DFT results

formula; symmetry; case; method; remark; relative change in the (010) interplanar spacing [%]
CuMoO4-III; P-1; -3% biaxial strain in the (010) plane; r²SCAN; not the ground state; 2.727
In1 Sb1; Cmcm, No. 63; +3.6% biaxial strain parallel to (010); r²SCAN; -; -1.867
Mg4YSc3Ir2; Amm2; -0.75% biaxial strain in the (010) plane; r²SCAN; -; 0.873
Cd1 Hg1 S2; C2, No. 5; -1.2% biaxial strain parallel to (010); r²SCAN; -; 1.085